Simulation summary

hybrid DFT (HSE06) run on Sc2CuKS4 (No. 63) finished: calculated band gap = 1.7 eV
DFT (r2SCAN) run on CuLa3SiTe7 (No. 173), (10-11) surface plane finished: surface energy = 0.5 J/m²
DFT (r2SCAN) run on LaUS2 (R-3m) finished: density = 7.65 g/cm³, cohesive energy = 5.90 eV/atom, states at Fermi level = 0.59 per eV per atom
HSE06+D3 run on MgLi3Cs4SbTe3 (No. 129) finished: calculated band gap = 1.4 eV
DFT (r2SCAN) run on Cu2GeS3 (No. 44) finished: bulk modulus = 82 GPa
DFT (r2SCAN) run on Cu3NiMgK2F2 (No. 129) finished: energy of formation = -1.2 eV per atom
DFT (r2SCAN) run on ZnMg2 (No. 72), (130) surface plane finished: work function = 3.8 eV
DFT (r2SCAN) run on ZnSr2AsN (No. 123) finished: bulk modulus = 64 GPa